First-principles data

| crystal | symmetry | system | functional | highest power factor over relaxation time (600 K) [×10¹⁰ W/(m K² s)] | highest power factor over relaxation time (900 K) [×10¹⁰ W/(m K² s)] |
|---|---|---|---|---|---|
| IrGa<sub>2</sub> intermetallic | Cmcm, orthorhombic | positive charge carriers (holes) | HSE06+SOC | 0.38 | 0.96 |